First-principles data

r2SCAN+rVV10 predicts that Ba4Si3Br2 (space group P21/c) has a G-modulus of 17.6 GPa, a modulus of elasticity in tension of 45.1 GPa, a Poisson's ratio of 0.28, a mass per unit volume of 4.60 g cm⁻³, a bulk modulus (K) of 34.2 GPa and a universal anisotropy index A^U of 0.28.

r2SCAN+rVV10 predicts that ordered Mg0.5Zn0.5Se (space group Pmc21) has a G-modulus of 21.0 GPa, a modulus of elasticity in tension of 56.3 GPa, a Poisson's ratio of 0.34, a mass per unit volume of 4.24 g cm⁻³, a bulk modulus (K) of 58.2 GPa and a universal anisotropy index A^U of 0.19.

DFT-r2SCAN predicts that Ga4Pd2Mg3 (space group C2/m) has a G-modulus of 37.8 GPa, a modulus of elasticity in tension of 99.2 GPa, a Poisson's ratio of 0.31, a mass per unit volume of 6.17 g cm⁻³, a bulk modulus (K) of 88.3 GPa and a universal anisotropy index A^U of 1.8.

DFT-r2SCAN predicts that Al5Ru4Co (space group P4/mmm) has a G-modulus of 115 GPa, a modulus of elasticity in tension of 292 GPa, a Poisson's ratio of 0.27, a mass per unit volume of 7.68 g cm⁻³, a bulk modulus (K) of 207 GPa and a universal anisotropy index A^U of 0.21.